Task: estimate the transition-state theory on ωB97M-V//PBE0-D3(BJ) result for the gas-phase reaction Ta(OtBu)5 + NH3 → Ta(NH2)(OtBu)4 + tBuOH (remark: not checked against measurements; the saddle lies below the separated products; the barrier from the reactants' complex may be much higher).
Answer: log10 of the rate per molecule in s⁻¹ under 100 Pa of the co-reactant (200 °C) -0.5, log10 of the rate per molecule in s⁻¹ under 100 Pa of the co-reactant (300 °C) -0.1 and log10 of the rate per molecule in s⁻¹ under 100 Pa of the co-reactant (400 °C) 0.2